r²SCAN run on LuRuO4 in P21/c finished: electron effective mass for density of states calculations = 1.8 m₀, effective density of states for electrons at room temperature = 6e+19 per cm³, energy separation to the next conduction band of the same spin = 0.00 eV, hole effective mass mp* = 5.5 m₀, hole DOS mass mdh = 11 m₀, NV (300 K) = 8.8e+20 per cm³
r²SCAN run on Ca2PdPt3Zn4 in P-4m2 finished: n(Pd 4d) per atom summed over filled states = 9.6, mean energy of the filled palladium 4d states measured from the Fermi level = -2.99 eV, n(Pt 5d) per atom summed over filled states = 9.4, mean energy of the filled platinum 5d states measured from the Fermi level = -3.16 eV, n(Zn 3d) per atom summed over filled states = 10, mean energy of the filled zinc 3d states measured from the Fermi level = -7.28 eV